Calculated properties

[r²SCAN] gallium zinc oxide (amorphous, 5 Ga per 1 Zn), O atom (bonded to 3 Ga; 3.09 Å from the defect) at interstitial H (charge +1; as a hydroxyl; nearest metals Ga at 2.4 Å, Ga at 2.5 Å, Ga at 2.9 Å, Ga at 3.1 Å and Zn at 3.3 Å) (remark: such values missed their lab check; a learned potential made the glass): quadrupole coupling C_Q of ¹⁷O = 6.22 MHz, field-gradient asymmetry η = 0.20
[r²SCAN] indium zinc oxide (amorphous, 2 In per 1 Zn), O atom (neighbours In at 2.12 Å (which has 5 O), In at 2.13 Å (5 O), In at 2.42 Å (5 O), In at 2.49 Å (6 O); 2.44 Å from the defect) at an O vacancy (charge +2; the missing O was bonded to 4 In; nearest metals In at 2.4 Å, In at 2.4 Å, In at 2.7 Å, In at 2.9 Å and Zn at 3.6 Å) (remark: such values missed their lab check; a learned potential made the glass): quadrupole coupling C_Q of ¹⁷O = 4.62 MHz, field-gradient asymmetry η = 0.23
[LAK on r2SCAN geometries] In-Ga-Zn oxide (amorphous, 2:1:1 metal atomic ratio), O atom (bonded to 2 In and 1 Ga; 3.85 Å from the defect) at an O vacancy holding one H (charge -1; as H on metal; the missing O was bonded to 1 Ga and 2 Zn; nearest metals Zn at 1.6 Å, Ga at 1.6 Å, Zn at 2.6 Å, Zn at 2.7 Å and Zn at 3.4 Å) (remark: such values missed their lab check; a learned potential made the glass; it may ionize in a larger cell; metals trap two of the electrons, and in HSE06 such forms are almost never as stable as charge +1): quadrupole coupling C_Q of ¹⁷O = 4.54 MHz
[LAK on r2SCAN geometries] gallium zinc oxide (amorphous, 1 Ga per 5 Zn), O atom (bonded to 3 Zn at 1.90 to 1.94 Å), pristine structure from quench run 7 (remark: such values missed their lab check; a learned potential made the glass): quadrupole coupling C_Q of ¹⁷O = 2.03 MHz
[r2SCAN with semicore states] In-Ga-Zn oxide (amorphous, 1:2:1 metal atomic ratio), O atom (bonded to 2 In, 1 Ga and 1 Zn at 1.92 to 2.54 Å), pristine structure from quench run 7 (remark: such values missed their lab check; a learned potential made the glass): quadrupole coupling C_Q of ¹⁷O = -2.64 MHz
[LAK on r2SCAN geometries] amorphous In-Zn oxide (In:Zn = 1:2), O atom (bonded to 2 In and 2 Zn; 2.92 Å from the defect) at an O vacancy holding one H (charge +1; as H on metal; the missing O was bonded to 2 In and 2 Zn; nearest metals Zn at 2.0 Å, In at 2.1 Å, Zn at 2.1 Å, In at 2.5 Å and Zn at 2.9 Å) (remark: such values missed their lab check; a learned potential made the glass): quadrupole coupling C_Q of ¹⁷O = 2.79 MHz
[r²SCAN] In-Ga-Zn oxide (amorphous, 5:1:3 metal atomic ratio), O atom (bonded to 3 In and 1 Zn; 3.10 Å from the defect) at an O vacancy holding one H (charge -1; as H on metal; the missing O was bonded to 2 In, 1 Ga and 1 Zn; nearest metals Ga at 1.8 Å, In at 2.1 Å, In at 2.2 Å, Zn at 2.2 Å and In at 3.5 Å) (remark: such values missed their lab check; a learned potential made the glass; it may ionize in a larger cell; metals trap two of the electrons, and in HSE06 such forms are almost never as stable as charge +1): quadrupole coupling C_Q of ¹⁷O = -1.66 MHz, field-gradient asymmetry η = 0.77
[LAK on r2SCAN geometries] amorphous In-Ga-Zn oxide (In:Ga:Zn = 3:2:1), O atom (bonded to 1 Ga and 2 Zn at 1.80 to 1.92 Å), defect-free, quenched sample 5 (remark: such values missed their lab check; a learned potential made the glass): quadrupole coupling C_Q of ¹⁷O = 4.95 MHz
[r²SCAN] In-Ga-Zn oxide (amorphous, 1:4:1 metal atomic ratio), O atom (bonded to 2 Ga; to 2 Ga and 1 Zn without the defect; 1.56 Å from the defect) at interstitial H (charge +1; as a hydroxyl; nearest metals Ga at 2.3 Å, Ga at 2.4 Å, Zn at 2.5 Å, Zn at 2.6 Å and Ga at 3.1 Å) (remark: such values missed their lab check; a learned potential made the glass): quadrupole coupling C_Q of ¹⁷O = -4.44 MHz, field-gradient asymmetry η = 0.86
[LAK on r2SCAN geometries] gallium zinc oxide (amorphous, 2 Ga per 1 Zn), O atom (bonded to 2 Ga and 1 Zn; 3.13 Å from the defect) at interstitial H (charge +1; as a hydroxyl; nearest metals Ga at 2.3 Å, Zn at 2.6 Å, Zn at 2.6 Å, Ga at 3.1 Å and Zn at 3.1 Å) (remark: such values missed their lab check; a learned potential made the glass): quadrupole coupling C_Q of ¹⁷O = 3.48 MHz
[HSE06 on r2SCAN geometries] amorphous In-Ga-Zn oxide (In:Ga:Zn = 2:1:3), O atom (bonded to 2 In and 2 Zn; 2.62 Å from the defect) at interstitial H (charge +1; as a hydroxyl; nearest metals In at 2.6 Å, Ga at 2.6 Å, In at 2.7 Å, In at 3.1 Å and In at 3.2 Å) (remark: such values missed their lab check; a learned potential made the glass; includes a lasting rearrangement of the glass): quadrupole coupling C_Q of ¹⁷O = 2.95 MHz
[LAK on r2SCAN geometries] amorphous In-Ga oxide (In:Ga = 2:1), O atom (bonded to 2 In and 1 Ga at 1.82 to 2.25 Å), defect-free, quenched sample 6 (remark: such values missed their lab check; a learned potential made the glass): quadrupole coupling C_Q of ¹⁷O = 5.03 MHz